[r²SCAN+SOC] Hf3VC2N2 (No. 99): net moment = 0.24 μB per atom
[HSEsol] Co2NiGa intermetallic (No. 216): net moment = 0.85 μB per atom